Calculated properties

[hybrid DFT (HSE06)] HgTe₀.₃₈₁Se₀.₆₁₉ in #154, random solid solution: band gap from the valence band maximum to the conduction band edge at M = 1.42 eV